Calculated properties

| formula | space group | system | theory | remark | result |
|---|---|---|---|---|---|
| a-Al₂O₃ with a surface OH coverage of 7.2 per nm² | - | Mo(C6H6)2 adsorbed, cell footprint 1.11 nm², gas pressure set to 10 Pa | transition-state theory on HSE06-D3(BJ)//r2SCAN+rVV10 | not checked against measurements; a structure isn't fully relaxed; one patch of a glass that a learned potential made; the slab has a lower form | log10 of the equilibrium fractional coverage by the intact molecule, ignoring reactions (250 °C) -3.5 |
| LaNi2Sn2 | I4/mmm | r2SCAN structure | GGA-PBEsol | - | ballistic conductance per area (across the (001) plane) 0.660 ×10¹⁵ S/m²; ballistic conductance per area (across the (100) plane) 0.567 ×10¹⁵ S/m²; ballistic conductance per area (across the (110) plane) 0.560 ×10¹⁵ S/m²; ballistic conductance per area (across the (101) plane) 0.612 ×10¹⁵ S/m²; ballistic conductance per area (across the (111) plane) 0.584 ×10¹⁵ S/m² |
| Pca2₁ Hf₀.₅Zr₀.₅O₂ with 6.25% Fe on cation sites, compensated by vacancies on 1.56% of O sites | - | fully relaxed, single Hf₁₅Zr₁₅Fe₂O₆₃ SQS | GGA-PBEsol | not checked against measurements | mean optical permittivity 5.50 |
| amorphous In-Ga-Zn oxide (In:Ga:Zn = 4:2:3) | - | O atom (bonded to 3 In; 2.90 Å from the defect) at an O vacancy (charge +2; the missing O was bonded to 1 In, 1 Ga and 1 Zn; nearest metals Zn at 2.2 Å, In at 2.2 Å, Ga at 2.3 Å, Zn at 3.3 Å and In at 3.4 Å) | LAK on r2SCAN geometries | such values missed their lab check; a learned potential made the glass; the sign means little, as η is near 1 | quadrupole coupling C_Q of ¹⁷O 4.54 MHz |
| 4H-SiC | P6₃mc, no. 186 | Ni_Si, 4H structure, defect on Si_h with net charge -1 and 3 unpaired electrons, carrier scattering not included, 1e20 defects per cm³ | PBEsol (partly with r2SCAN force constants) + T-matrix and Boltzmann transport | the same calculation in r2SCAN missed its lab check on dopants that give free carriers; leaves out scattering by the defect's spin or reorientation; from a small supercell, whose images affect the defect strongly | mean phonon-defect scattering rate from the mass change alone (2 THz) 0.11 ns⁻¹; mean phonon-defect scattering rate from the mass change alone (3 THz) 0.65 ns⁻¹; mean phonon-defect scattering rate from the mass change alone (4 THz) 2.8 ns⁻¹; mean phonon-defect scattering rate from the mass change alone (6 THz) 40 ns⁻¹; mean phonon-defect scattering rate from the mass change alone (8 THz) 90 ns⁻¹; mean phonon-defect scattering rate from the mass change alone (12 THz) 43 ns⁻¹ |
| Ru(0001) bearing 6.0 terrace Cl per nm² | - | etch step *RuCl2 + *Cl → RuCl3(g) (the Ru is an adatom, and takes Cl from the terrace), simulation cell with a 1.01 nm² cross-section parallel to the surface | RPBE//r2SCAN+rVV10 | not checked against measurements; the product is barely a minimum | reverse barrier (from the adsorbed products) 0.03 eV |
| amorphous In-Ga-Zn oxide (In:Ga:Zn = 2:1:2) | - | O atom (bonded to 2 In and 1 Ga; 3.20 Å from the defect) at interstitial H (charge -1; as a hydroxyl; nearest metals Zn at 2.6 Å, In at 2.7 Å, In at 2.7 Å, In at 2.8 Å and Zn at 3.0 Å) | r²SCAN | such values missed their lab check; a learned potential made the glass; metals trap two of the electrons, and in HSE06 such forms are almost never as stable as charge +1; includes a lasting rearrangement of the glass | quadrupole coupling C_Q of ¹⁷O 5.35 MHz; field-gradient asymmetry η 0.53 |
| an extra Li atom in amorphous Ru50Ta50 | - | relaxed from the largest voids, mean over sites | r²SCAN | this method missed its lab check; a learned potential made the glass; some hops end in hardly any well; single hops understate the barrier to diffusion | barrier of the easiest single hop 0.88 eV |